NbB2 (P6/mmm), interstitial O diffusion
functional: RPBE on rescaled r2SCAN geometries
remark: not checked against measurements; the real crystal is probably full of vacancies, unlike this ideal one
energy barrier to diffusion parallel to the (001) plane uncorrected for zero-point vibrations: 0.89 eV
energy barrier to diffusion parallel to the (001) plane with zero-point vibrational energy from r2SCAN: 0.85 eV

Ni2Al3 (P-3m1), Br migration by the interstitial mechanism, at rest Br takes a site of Ni and pushes that atom out
functional: r2SCAN+rVV10 on rescaled r2SCAN geometries
remark: not checked against measurements; the lowest interstitial has a host atom off its site, which may take a high barrier to reach; reaching this path from the most stable site may cost more
energy barrier to diffusion parallel to the (001) plane uncorrected for zero-point vibrations: 1.01 eV
energy barrier to diffusion parallel to the (001) plane with zero-point vibrational energy from r2SCAN: 0.99 eV

Nb2N (P-31m), interstitial Cl diffusion, in its equilibrium configuration Cl kicks out a host N atom and occupies its site
functional: r2SCAN+rVV10 on rescaled r2SCAN geometries
remark: not checked against measurements; the lowest interstitial has a host atom off its site, which may take a high barrier to reach; in the undisturbed crystal it would dissolve less, bind to vacancies more strongly and perhaps move faster; the small cell strains the saddle, raising its energy; reaching this path from the most stable site may cost more
energy barrier to diffusion parallel to the (001) plane uncorrected for zero-point vibrations: 0.98 eV
energy barrier to diffusion parallel to the (001) plane with zero-point vibrational energy from r2SCAN: 0.96 eV

TaB2 (P6/mmm), interstitial O diffusion
functional: r2SCAN+rVV10 on rescaled r2SCAN geometries
remark: not checked against measurements; the real crystal is probably full of vacancies, unlike this ideal one; a lower path may have been missed
energy barrier to diffusion parallel to the (001) plane uncorrected for zero-point vibrations: 0.90 eV
energy barrier to diffusion parallel to the (001) plane with zero-point vibrational energy from r2SCAN: 0.86 eV